DFT results

RPBE on r2SCAN geometries predicts that Re impurity in trimolybdenum silicide (Pm$\bar{3}$n) (rich limits set by the pure elements or spontaneous vacancies, ignoring other compounds) (remark: the same calculation in r2SCAN missed its lab check) has an equilibrium activation energy Q for diffusion via Mo vacancies in the Mo-rich limit, measured from its lowest-energy site of 4.69 eV and a Q (V_Mo mechanism, equilibrium, Si-rich, from the most stable site) of 4.28 eV.